{"formula": "a-SiO₂ (4.1 OH/nm²)", "case": "reaction [C2H3O2]* + Hf(MeCp)2Me(OMe) → Me* + [C2H3O2]Hf(MeCp)2(OMe) (Hf(MeCp)2Me(OMe) = methoxo(methyl)bis(methylcyclopentadienyl)hafnium) at a full inhibitor layer of acetic acid (bound by AcOH + OH* → C2H3O2* + H2O; 3.4 per nm²), slab cell with a surface area of 1.45 nm²", "xc": "ωB97M-V//r2SCAN+rVV10", "remark": "not checked against measurements; an unconfirmed saddle; one patch of a glass that a learned potential made; the slab has a lower form", "transition-state energy relative to the separated reactants [eV]": 0.89, "reaction barrier from the adsorbed state [eV]": 1.87}
{"formula": "bare Ru(0001)", "case": "reaction RuO4 → RuO3* + O* at a full inhibitor layer of CF3COOH (bound by CF3COOH → C2O2F3* + ½ H2; 6.3 per nm²), less one molecule per cell,, 1.57 nm² cell", "xc": "optB88-vdW//r2SCAN+rVV10", "remark": "not checked against measurements; the inhibitors move aside, over an unknown barrier; the top may be a constrained point on the way into the layer", "transition-state energy relative to the separated reactants [eV]": 0.60, "shift of the transition-state energy by the inhibitor, inhibited less uninhibited surface, each at its best site [eV]": 5.16}
{"formula": "a-Si₃N₄ with 4.3 NH₂/nm² and 4.3 NH/nm²", "case": "reaction [CO2]H* + RuO4 → [CO2]ORuO2(OH)* at a full inhibitor layer of HCOOH (bound by HCOOH + NH2* → CHO2* + NH3; 4.3 per nm²), less one molecule per cell,, slab cell with a surface area of 1.16 nm²", "xc": "optB88-vdW//r2SCAN+rVV10", "remark": "not checked against measurements; its edge-sharing tetrahedra may be unusually reactive; one patch of a glass that a learned potential made; the slab has a lower form", "transition-state energy relative to the separated reactants [eV]": 0.07, "reaction barrier from the adsorbed state [eV]": 0.77, "ΔE, separated reactants → adsorbed products [eV]": -1.80}
{"formula": "a-Al₂O₃ (7.2 OH/nm²)", "case": "reaction [C5H5N]* + Mo(CO)6 → [C5H5N]Mo(CO)5* + CO at a full inhibitor layer of pyridine (bound by pyridine → pyridine*; 0.9 per nm²), slab cell with a surface area of 1.11 nm²", "xc": "rev-vdW-DF2//r2SCAN+rVV10", "remark": "not checked against measurements; from a constrained structure, not a true saddle; one patch of a glass that a learned potential made; the slab has a lower form", "transition-state energy relative to the separated reactants [eV]": 1.58, "reaction barrier from the adsorbed state [eV]": 2.28}